DFT results

[r2SCAN] CrPd6Sn (space group P4/mmm): elastic tensor component C11 = 202 GPa, elastic tensor component C12 = 147 GPa, elastic tensor component C13 = 148 GPa, elastic tensor component C33 = 201 GPa, elastic tensor component C44 = 79.7 GPa, elastic tensor component C66 = 75.8 GPa
[r2SCAN] Fe3Pt (space group Cmcm): imaginary part of the interband dielectric function at 0.5 eV = 73, imaginary part of the interband dielectric function at 0.75 eV = 51, imaginary part of the interband dielectric function at 1 eV = 37, imaginary part of the interband dielectric function at 1.25 eV = 29, imaginary part of the interband dielectric function at 1.5 eV = 22, imaginary part of the interband dielectric function at 2 eV = 18